Simulation summary

* amorphous HfO2 with 6.7 OH per nm², reaction OH* + OctSH → C8H17S* + H2O (OctSH = 1-octanethiol), 2.39 nm² cell, gas at 10 Pa: transition-state theory on optB88-vdW//r²SCAN+rVV10 (remark: r2SCAN+rVV10 missed its lab check on sticking probabilities; a lower path may exist; one patch of a glass that a learned potential made) Arrhenius activation energy of the reaction from the adsorbed state (250 °C) 0.55 eV, log10 of the rate constant of the reaction from the adsorbed state in s⁻¹ (250 °C) 6.9, log10 of the reverse rate constant in s⁻¹ (250 °C) 12.0, log10 of the reaction probability per collision (250 °C) -0.9